Relaxed structures from a DFT study of these cases:
- solid Gd(C13H32N3Si2)(hmds)2 (C13H32N3Si2 has SMILES CC(C)N=C([N-]C(C)C)N([Si](C)(C)C)[Si](C)(C)C); molecular crystal, hypothetical packing copied from the Ce analogue
- gaseous Gd(C13H32N3Si2)(hmds)2 (C13H32N3Si2 has SMILES CC(C)N=C([N-]C(C)C)N([Si](C)(C)C)[Si](C)(C)C); hypothetical packing copied from the Ce analogue

They can include metastable forms, forms that only their symmetry keeps from distorting, and reference structures, such as a clean host or a free molecule. Many lattices were held, and may come from another functional.

The crystal (GdSi6C25H68N5), relaxed in rev-vdW-DF2 with the lattice free:
{"group": "P2_1/c", "cell": {"a": 8.811, "b": 17.61, "c": 26.739, "beta": 107.74}, "sites": [["C", "4e", 0.0039, 0.1529, 0.7362], ["C", "4e", 0.0167, 0.1275, 0.3297], ["C", "4e", 0.0461, 0.0792, 0.7678], ["C", "4e", 0.0719, 0.632, 0.3196], ["C", "4e", 0.0758, 0.1407, 0.0904], ["C", "4e", 0.1153, 0.0782, 0.4442], ["C", "4e", 0.1209, 0.1933, 0.9111], ["C", "4e", 0.1455, 0.1485, 0.5845], ["C", "4e", 0.1642, 0.6785, 0.7667], ["C", "4e", 0.1721, 0.7437, 0.9024], ["C", "4e", 0.2016, 0.0265, 0.9223], ["C", "4e", 0.2033, 0.2484, 0.7332], ["C", "4e", 0.2154, 0.5151, 0.8651], ["C", "4e", 0.2821, 0.5647, 0.5548], ["C", "4e", 0.3228, 0.7071, 0.068], ["C", "4e", 0.3384, 0.6326, 0.6632], ["C", "4e", 0.3519, 0.1047, 0.6944], ["C", "4e", 0.3624, 0.076, 0.2594], ["C", "4e", 0.367, 0.5394, 0.0859], ["C", "4e", 0.4056, 0.1406, 0.0007], ["C", "4e", 0.4079, 0.6626, 0.2346], ["C", "4e", 0.4114, 0.1537, 0.2435], ["C", "4e", 0.4461, 0.2376, 0.635], ["C", "4e", 0.457, 0.6135, 0.9956], ["C", "4e", 0.4858, 0.5113, 0.3518], ["Gd", "4e", 0.2985, 0.2482, 0.8434], ["H", "4e", 0.0031, 0.0455, 0.4345], ["H", "4e", 0.0076, 0.1421, 0.6958], ["H", "4e", 0.0088, 0.0836, 0.1944], ["H", "4e", 0.0235, 0.6076, 0.4356], ["H", "4e", 0.0352, 0.6796, 0.1591], ["H", "4e", 0.0357, 0.5331, 0.7512], ["H", "4e", 0.0363, 0.0871, 0.8077], ["H", "4e", 0.0414, 0.1785, 0.9346], ["H", "4e", 0.0429, 0.1161, 0.5886], ["H", "4e", 0.0436, 0.1895, 0.8697], ["H", "4e", 0.0498, 0.1397, 0.2938], ["H", "4e", 0.0817, 0.5859, 0.1821], ["H", "4e", 0.0888, 0.6609, 0.2852], ["H", "4e", 0.0927, 0.1342, 0.459], ["H", "4e", 0.1004, 0.1926, 0.5544], ["H", "4e", 0.1024, 0.5467, 0.8574], ["H", "4e", 0.122, 0.0227, 0.9471], ["H", "4e", 0.1239, 0.1769, 0.0651], ["H", "4e", 0.1305, 0.0148, 0.8814], ["H", "4e", 0.1509, 0.7193, 0.9375], ["H", "4e", 0.1558, 0.2469, 0.421], ["H", "4e", 0.1683, 0.6938, 0.7272], ["H", "4e", 0.169, 0.0612, 0.7719], ["H", "4e", 0.1699, 0.1004, 0.1109], ["H", "4e", 0.1817, 0.5335, 0.5619], ["H", "4e", 0.1884, 0.6088, 0.3427], ["H", "4e", 0.2004, 0.7285, 0.7921], ["H", "4e", 0.2012, 0.6919, 0.0434], ["H", "4e", 0.2025, 0.6968, 0.8799], ["H", "4e", 0.2029, 0.0485, 0.4767], ["H", "4e", 0.2187, 0.1093, 0.5693], ["H", "4e", 0.2331, 0.0669, 0.243], ["H", "4e", 0.2342, 0.6173, 0.5333], ["H", "4e", 0.2488, 0.5292, 0.0571], ["H", "4e", 0.2521, 0.6331, 0.7821], ["H", "4e", 0.2526, 0.5177, 0.8294], ["H", "4e", 0.2526, 0.6756, 0.6414], ["H", "4e", 0.2555, 0.0641, 0.6932], ["H", "4e", 0.2714, 0.5905, 0.6787], ["H", "4e", 0.2779, 0.7193, 0.4159], ["H", "4e", 0.2908, 0.5192, 0.4348], ["H", "4e", 0.3055, 0.5452, 0.8965], ["H", "4e", 0.3154, 0.7174, 0.1079], ["H", "4e", 0.3285, 0.529, 0.5289], ["H", "4e", 0.3288, 0.129, 0.0256], ["H", "4e", 0.3333, 0.6075, 0.9699], ["H", "4e", 0.3464, 0.6195, 0.2512], ["H", "4e", 0.3491, 0.5475, 0.1247], ["H", "4e", 0.3565, 0.7392, 0.5531], ["H", "4e", 0.3689, 0.6555, 0.1915], ["H", "4e", 0.3694, 0.7191, 0.2433], ["H", "4e", 0.3758, 0.157, 0.2002], ["H", "4e", 0.3917, 0.5065, 0.3138], ["H", "4e", 0.3938, 0.0728, 0.3026], ["H", "4e", 0.405, 0.2129, 0.1092], ["H", "4e", 0.4054, 0.1228, 0.7355], ["H", "4e", 0.4153, 0.0443, 0.1545], ["H", "4e", 0.4215, 0.6613, 0.6974], ["H", "4e", 0.4241, 0.0296, 0.2458], ["H", "4e", 0.4374, 0.5447, 0.3784], ["H", "4e", 0.4387, 0.0125, 0.588], ["H", "4e", 0.4439, 0.074, 0.6823], ["H", "4e", 0.4472, 0.2, 0.0073], ["H", "4e", 0.4634, 0.7425, 0.3292], ["H", "4e", 0.4766, 0.0625, 0.5095], ["H", "4e", 0.4886, 0.6037, 0.4858], ["H", "4e", 0.4897, 0.1627, 0.5184], ["H", "4e", 0.4946, 0.6984, 0.8853], ["N", "4e", 0.12, 0.2117, 0.7602], ["N", "4e", 0.1614, 0.2466, 0.6774], ["N", "4e", 0.3332, 0.2146, 0.2636], ["N", "4e", 0.3492, 0.1442, 0.3926], ["N", "4e", 0.4068, 0.1418, 0.8875], ["Si", "4e", 0.0014, 0.1979, 0.1376], ["Si", "4e", 0.1866, 0.0856, 0.3845], ["Si", "4e", 0.2757, 0.1869, 0.6489], ["Si", "4e", 0.2958, 0.1235, 0.9291], ["Si", "4e", 0.4411, 0.5848, 0.6191], ["Si", "4e", 0.4618, 0.626, 0.0661]]}

A free molecule (25 C, 1 Gd, 68 H, 5 N and 6 Si atoms), relaxed in rev-vdW-DF2:
105
pbc="F F F"
H 1.798 -1.866 3.003
H 2.045 -0.669 4.305
H 2.654 -0.347 2.663
H 1.399 1.861 2.598
H 0.81 1.563 4.254
H -0.342 1.917 2.934
H -1.274 -1.754 -2.733
H -2.506 -3.005 -2.425
H -0.958 -3.022 -1.533
H -3.896 0.082 -0.742
H -4.239 -1.196 -1.94
H -3.009 0.045 -2.281
H -0.301 -0.537 3.51
H -2.847 -2.139 -0.116
H -2.471 1.518 2.919
H -4.184 1.526 2.446
H -2.926 1.275 1.215
H -3.649 -2.121 4.705
H -4.362 -0.501 4.805
H -2.602 -0.702 4.973
H -4.955 -1.287 0.703
H -5.779 -0.955 2.24
H -5.035 -2.544 1.96
H -0.529 -4.069 0.315
H 0.354 -4.782 1.682
H 0.741 -3.133 1.14
H -3.647 -4.082 3.16
H -2.548 -5.374 2.645
H -3.332 -4.343 1.424
H 0.235 -2.725 4.384
H -0.465 -4.353 4.49
H -1.419 -2.944 4.998
H 1.856 -2.156 -5.155
H 0.674 -1.065 -5.909
H 0.184 -2.114 -4.552
H -0.878 0.583 -3.077
H -0.364 1.344 -4.574
H 0.235 1.995 -3.048
H 3.225 1.687 -3.92
H 2.51 1.344 -5.516
H 3.725 0.243 -4.824
H 4.094 -1.122 0.258
H 3.89 -2.889 0.299
H 2.514 -1.833 0.663
H 1.266 -3.811 -1.516
H 2.863 -4.462 -1.954
H 1.818 -3.744 -3.205
H 4.365 -2.012 -3.888
H 5.236 -2.679 -2.49
H 5.051 -0.915 -2.666
H -2.11 2.809 -2.397
H -3.119 3.545 -1.129
H -2.347 1.975 -0.843
H 0.381 6.047 -1.228
H -1.323 6.005 -1.727
H -0.096 5.127 -2.675
H -1.502 3.611 1.77
H -2.048 5.155 1.075
H -0.369 4.976 1.643
H 3.581 4.683 1.321
H 2.1 4.055 2.091
H 2.013 5.445 0.985
H 2.935 3.549 -2.72
H 4.144 4.313 -1.658
H 2.606 5.139 -2
H 2.913 1.146 0.884
H 4.322 2.021 0.307
H 3.382 1.08 -0.851
N -1.854 -1.576 1.999
N 0.156 -0.313 1.473
N -1.333 -0.688 -0.203
N 1.871 -0.649 -2.158
N 0.656 2.798 -0.567
C 1.821 -0.79 3.233
C 0.592 1.395 3.186
C -1.74 -2.372 -1.948
C -3.44 -0.586 -1.487
C 0.498 -0.104 2.88
C -2.366 -1.484 -0.866
C -3.21 1.047 2.253
C -3.491 -1.066 4.434
C -4.911 -1.464 1.787
C -0.082 -3.846 1.296
C -2.871 -4.343 2.424
C -0.692 -3.299 4.253
C 1.002 -1.491 -4.946
C -0.005 1.052 -3.573
C 2.862 0.882 -4.578
C 3.4 -1.943 0.015
C 2.146 -3.648 -2.158
C 4.542 -1.883 -2.808
C -2.199 2.963 -1.309
C -0.404 5.4 -1.652
C -1.196 4.456 1.133
C 2.51 4.477 1.16
C 3.063 4.155 -1.809
C -1.014 -0.862 1.094
Si -3.34 -0.794 2.578
Si -1.371 -3.21 2.5
C 3.292 1.742 0.029
Si 1.491 -0.115 -3.75
Si 2.936 -1.966 -1.816
Si -0.702 3.865 -0.592
Si 2.277 3.319 -0.312
Gd 0.624 0.53 -0.673
